DFT results

a lone In ad-atom on Pt(111) was studied in transition-state theory on PBEsol with r²SCAN+rVV10's prefactor (remark: the same calculation in r2SCAN+rVV10 missed its lab check on barriers; only a scale, as the barrier is under 3 kT), where its rate per path of hopping in the easiest direction (250 °C) equals 1.4e+11 s⁻¹ and its rate per path of hopping in the easiest direction (400 °C) equals 2.4e+11 s⁻¹.
Within transition-state theory on PBEsol with r²SCAN+rVV10's prefactor, a single Ti adatom on Al(111) under 1.5% of biaxial compression (remark: not checked against measurements; only a scale, as the barrier is under 3 kT) is found to have a rate per path of hopping in the easiest direction (250 °C) of 3.2e+11 s⁻¹ and a rate per path of hopping in the easiest direction (400 °C) of 5.1e+11 s⁻¹.
a lone Ag adatom on 1.5% biaxially compressed W(110) was studied in transition-state theory on r²SCAN+rVV10 (remark: not checked against measurements), where its rate per path of hopping in the easiest direction (25 °C) equals 1.6e+08 s⁻¹, its rate per path of hopping in the easiest direction (100 °C) equals 8.5e+08 s⁻¹, its rate per path of hopping in the easiest direction (250 °C) equals 5.6e+09 s⁻¹ and its rate per path of hopping in the easiest direction (400 °C) equals 1.6e+10 s⁻¹.
a N adatom on bare RuAl(110) was studied in transition-state theory on RPBE with rev-vdW-DF2's prefactor (remark: the same calculation in r2SCAN+rVV10 missed its lab check on barriers), where its rate per path of hopping in the easiest direction (25 °C) equals 8.7e-07 s⁻¹, its rate per path of hopping in the easiest direction (100 °C) equals 0.0057 s⁻¹, its rate per path of hopping in the easiest direction (250 °C) equals 130 s⁻¹ and its rate per path of hopping in the easiest direction (400 °C) equals 33000 s⁻¹.
a single W adatom on the Mo(110) surface whose outermost layer is one-quarter Ta was studied in transition-state theory on r²SCAN+rVV10 (remark: not checked against measurements; the added element's arrangement is assumed), where its rate per path of hopping in the easiest direction (25 °C) equals 9.4e-11 s⁻¹, its rate per path of hopping in the easiest direction (100 °C) equals 2.9e-06 s⁻¹, its rate per path of hopping in the easiest direction (250 °C) equals 0.37 s⁻¹ and its rate per path of hopping in the easiest direction (400 °C) equals 250 s⁻¹.
Within transition-state theory on r²SCAN+rVV10, a single W adatom on the Ru(0001) surface whose outermost layer is one-quarter Ir (remark: not checked against measurements; the added element's arrangement is assumed) is found to have a rate per path of hopping in the easiest direction (25 °C) of 0.72 s⁻¹, a rate per path of hopping in the easiest direction (100 °C) of 240 s⁻¹, a rate per path of hopping in the easiest direction (250 °C) of 180000 s⁻¹ and a rate per path of hopping in the easiest direction (400 °C) of 7e+06 s⁻¹.
a lone Cr ad-atom on Rh(111) was studied in transition-state theory on PBEsol (remark: the same calculation in r2SCAN+rVV10 missed its lab check on barriers; functionals disagree on its spin), where its rate per path of hopping in the easiest direction (25 °C) equals 2.7e+09 s⁻¹, its rate per path of hopping in the easiest direction (100 °C) equals 1.1e+10 s⁻¹, its rate per path of hopping in the easiest direction (250 °C) equals 5.3e+10 s⁻¹ and its rate per path of hopping in the easiest direction (400 °C) equals 1.3e+11 s⁻¹.
Within transition-state theory on r²SCAN+rVV10, a F adatom on bare InAs(110) (remark: this method missed its lab check on barriers; the prefactor is assumed, and may be tenfold off) is found to have a rate per path of hopping in the easiest direction (25 °C) of 2.9e+07 s⁻¹, a rate per path of hopping in the easiest direction (100 °C) of 4.3e+08 s⁻¹, a rate per path of hopping in the easiest direction (250 °C) of 1e+10 s⁻¹ and a rate per path of hopping in the easiest direction (400 °C) of 6.1e+10 s⁻¹.
a single Cu adatom on monolayer h-BN under 1.5% of biaxial tension was studied in transition-state theory on PBEsol with r²SCAN+rVV10's prefactor (remark: the same calculation in r2SCAN+rVV10 missed its lab check on barriers; only a scale, as the barrier is under 3 kT), where its rate per path of hopping in the easiest direction (250 °C) equals 1.1e+11 s⁻¹ and its rate per path of hopping in the easiest direction (400 °C) equals 2e+11 s⁻¹.
Within transition-state theory on PBEsol with r²SCAN+rVV10's prefactor, a lone Zn ad-atom on Os(0001) (remark: the same calculation in r2SCAN+rVV10 missed its lab check on barriers; only a scale, as the barrier is under 3 kT) is found to have a rate per path of hopping in the easiest direction (250 °C) of 1.1e+11 s⁻¹ and a rate per path of hopping in the easiest direction (400 °C) of 2.2e+11 s⁻¹.
a lone Y ad-atom on Pd(111) was studied in transition-state theory on r²SCAN+rVV10 with PBEsol's prefactor (remark: this method missed its lab check on barriers; the slab's magnetism may be an artefact; only a scale, as the barrier is under 3 kT), where its rate per path of hopping in the easiest direction (250 °C) equals 1.8e+11 s⁻¹ and its rate per path of hopping in the easiest direction (400 °C) equals 3e+11 s⁻¹.
a Pb adatom on bare InP(110) was studied in transition-state theory on rev-vdW-DF2 with r²SCAN+rVV10's prefactor (remark: the same calculation in r2SCAN+rVV10 missed its lab check on barriers), where its rate per path of hopping in the easiest direction (25 °C) equals 160000 s⁻¹, its rate per path of hopping in the easiest direction (100 °C) equals 4e+06 s⁻¹, its rate per path of hopping in the easiest direction (250 °C) equals 1.6e+08 s⁻¹ and its rate per path of hopping in the easiest direction (400 °C) equals 1.2e+09 s⁻¹.